Cs2InS4Sc in P-3m1 | r²SCAN0 | mean atomic volume: 26.1 Å³ per atom